Simulation summary

crystal & symmetry & method & remark & enthalpy of formation [eV atom⁻¹] \\
\hline
tetragonal CaY$_{2}$Cu intermetallic & P4/mmm, tetragonal & SCAN & - & -0.10 \\
tetragonal Al$_{2}$TeSe$_{4}$ & I4/m, tetragonal & MS2 & doubtful: it includes the strain energy of another functional's geometry & -0.69 \\
AuAs & I4/mmm & RPA@r2SCAN & - & 0.16 \\
rhombohedral Au$_{3}$Sn$_{2}$Pb intermetallic & R32, rhombohedral & PET-OMat-S (machine-learned potential) & - & -0.17 \\
hexagonal Ag$_{2}$K$_{2}$SeTe & P$\bar{6}$m2, hexagonal & DFT (r2SCAN) & - & -0.78 \\
Ag2InSn & Amm2 & SG4 & - & -0.05 \\
rhombohedral calcium iridium silicide (Ca$_{2}$Ir$_{3}$Si) & R$\bar{3}$m, rhombohedral & DFT (LDA) & - & -0.64 \\
monoclinic InB$_{3}$N$_{4}$ & Pm, monoclinic & hybrid DFT (HSE06) & - & -0.47 \\
tetragonal CaPb$_{2}$SbBr$_{2}$Cl & P4/mmm, tetragonal & DFT (LDA) & - & -1.08 \\
cubic CoMg intermetallic & Pm$\bar{3}$m, cubic & RPA@PBEsol & doubtful: it includes the strain energy of another functional's geometry & 0.22 \\
rhombohedral PtHf$_{3}$S$_{7}$Te & R3m, rhombohedral & DFT (r2SCAN) & - & -1.29 \\
orthorhombic strontium palladium platinum germanide (Sr$_{2}$PdPtGe$_{6}$) & Amm2, orthorhombic & MACE-MPA-0 (machine-learned potential) & - & -0.59 \\
orthorhombic InZnNO & Pmc2$_{1}$, orthorhombic & SevenNet-l3i5 (machine-learned potential) & - & -0.66 \\
monoclinic AlGa$_{3}$PSb$_{3}$ & Cm, monoclinic & DFT (PBEsol) & - & -0.16 \\
Zn2Sn2P3Sb & C2 & SG4 & - & -0.08 \\
cubic AgFr$_{2}$AsCl$_{6}$ & Fm$\bar{3}$m, cubic & DFT (PBEsol) & - & -1.25 \\